Computed values

Crystal & Space group & System & Functional & Remark & Result & lab value \\
\hline
Ba₂ZnO₃ & P3̄m1 & - & DD-r2SCANH & - & theoretical smallest direct gap 4.297 eV & - \\
V₁₁Co & Immm & - & PET-OMat-S (machine-learned potential) & - & bulk modulus 180 GPa & - \\
delta-hafnium(III) nitride & - & +2.4% [111] uniaxial strain, lateral dimensions fixed & MACE-MPA-0 (machine-learned potential) & - & energy relative to the unstrained cell 8.150 meV/atom; uniaxial stress, positive in tension 8.959 GPa & - \\
Co₄Fe₃Ni & P4̄m2 & at 3 GPa & LDA & doubtful & net magnetic moment 0.69 μB/atom & - \\
C₂H₆S₂ & P2₁2₁2₁ & - & HSE06+D3(BJ) & - & theoretical band gap 5.29 eV & - \\
BaPbSnBiO6 & F-43m & - & LDA & - & theoretical band gap 0.00 eV & - \\
CrRuTe & Cmcm & at 4 GPa & rVV10 & - & bulk modulus 85 GPa & - \\
Fr₂NiF₆ & Fm3̄m & - & GGA-PBEsol & - & volume 20.3 Å³/atom & - \\
Hf₂Ru₂SiGe₃ & Amm2 & constrained to the Hf₂Ni₂SiGe₃ lattice & mBEEF & - & density of states within about 0.2 eV of the Fermi level 0.493 states/eV per atom & - \\
Ni₃ZnAg₂Cu₉ & Cm & - & HSE & doubtful: it includes the strain energy of another functional's geometry & formation energy 0.11 eV/atom & - \\
Ga₃In₃As₄Sb₂ & P3m1 & - & PET-OMAD-S (machine-learned potential) & - & bulk modulus 50 GPa & - \\
Ta6W5Mo & Immm & - & r²SCAN & - & volume 16.8 Å³/atom & - \\
Cu₂In₃Bi₂ & C2/m & - & HSE12 & - & volume 23.4 Å³/atom & - \\
NaNbS₂ & P6̄m2 & - & PET-OMat-S (machine-learned potential) & - & shear modulus (Hill average) 40.41 GPa; Young's modulus (Hill average) 103.4 GPa; elastic constant C11 144.0 GPa; elastic constant C12 57.45 GPa; elastic constant C13 37.14 GPa; elastic constant C33 153.0 GPa & - \\
Sc₅Ag₄Cd & P4/mmm & - & HSEsol & - & volume 19.9 Å³/atom & - \\
InAl₂Sb₃ & Imm2 & - & GGA-PBEsol & - & lowest optical phonon at the zone centre (negative if imaginary) 47.81 cm⁻¹ & - \\
CrRh₂Pb & I4/mmm & biaxially strained by +1% in the (001) plane & r²SCAN & - & strain normal to the (001) plane -1.169 % & - \\
Al₄B₃P₃As₄ & R3m & uniaxial [0001] strain of +0.75% & r²SCAN & - & lattice constant a 3.668 Å; lattice constant c 65.11 Å; density 3.501 g/cm³; mean distance to the nearest neighbour 2.200 Å; shortest distance from P to its first shell of neighbours 2.203 Å; longest distance from P to its first shell of neighbours 2.381 Å & - \\
Pt₂Cu₃Au₃ & Pm & Pm-ordered, unlike-pair fraction 43% & EAM (force field) & - & lowest optical phonon at the zone centre (negative if imaginary) 44.18 cm⁻¹ & - \\
Nb₄SiC₂P & P6̄m2 & - & PET-OMat-S (machine-learned potential) & - & shear modulus (Hill average) 113.4 GPa; Young's modulus (Hill average) 285.4 GPa; elastic constant C11 316.6 GPa; elastic constant C12 100.2 GPa; elastic constant C13 161.5 GPa; elastic constant C33 298.9 GPa & - \\
TaSTe & F4̄3m & constrained to the HfSTe lattice & HSE & - & theoretical band gap 0.00 eV & - \\
ordered Cd₀.₄Zn₀.₆Te & I4̄m2 & - & r2SCANh & - & theoretical smallest direct gap 1.942 eV & Cd0.4Zn0.6Te (alloy, zincblende, F-43m): optical gap 1.7 eV (film, direct, thermally evaporated, annealed at 400 C in Ar, UV-VIS-NIR spectroscopy) \\
Sn₃C₄ & C2/m & - & GGA-PBEsol & - & volume 14.5 Å³/atom & - \\
Hg₅ZnSTe₅ & P3m1 & - & r2SCAN-L & - & volume 33.4 Å³/atom & - \\